{"formula": "HfZrO4", "sg": "Pc", "case": "N on O's site next to Si on Hf's site, polar orthorhombic phase, Hf and Zr in alternate (001) planes, charge +2, spin 1/2, on the O site with 2 Hf and 2 Zr at a mean 2.19 Å, about C1 symmetry, nucleus: N with 1 O at 1.36 Å, 1 Si at 1.81 Å and 1 Zr at 2.39 Å, part of the defect and with the most spin", "xc": "DFT-HSE06", "¹⁴N principal hyperfine coupling constant (smallest in magnitude) [MHz]": -0.93, "¹⁴N A-tensor eigenvalue of intermediate magnitude [MHz]": -3.24, "A(¹⁴N) principal value (largest in magnitude) [MHz]": 113, "part of the ¹⁴N hyperfine constant a_iso due to core-electron spin polarization [MHz]": -38.3}